DFT results

| crystal | symmetry | functional | formation energy [eV per atom] |
|---|---|---|---|
| monoclinic BaTeSe | Cc, No. 9 | r2SCAN+rVV10 | -1.50 |
| Rh2Cm2O7 | Fd-3m | r2SCAN | -2.15 |
| trigonal WTlCsCl6 | P312, No. 149 | r2SCAN+U+rVV10 | -1.34 |
| triclinic C16H18OS | P-1, No. 2 | r2SCAN+rVV10 | -0.08 |
| trigonal PuLi2Cs3Br8 | P-3m1, No. 164 | r2SCAN+U | -1.92 |
| Tl5Cd3Cl12 | P-62m | r2SCAN+rVV10 | -1.27 |
| tetragonal In3HgK | I4mm, No. 107 | r2SCAN | -0.23 |
| monoclinic KF2 | C2, No. 5 | r2SCAN | -2.01 |
| monoclinic TaCa3O6 | C2/m, No. 12 | r2SCAN | -3.03 |
| monoclinic IrNa2K3O6 | C2/m, No. 12 | r2SCAN | -1.38 |
| tetragonal Zn4NiSc5 | P4/mmm, No. 123 | r2SCAN | -0.42 |
| K3InAs2 | Ibam | r2SCAN+rVV10 | -0.60 |
| La2BiTe | R-3m | r2SCAN+rVV10 | -1.59 |
| ZrAuGa | F-43m | r2SCAN | -0.65 |
| hexagonal Al3FeY10 | P63/mmc, No. 194 | r2SCAN | -0.18 |
| Sc4Co3Rh | Pmmm | r2SCAN | -0.49 |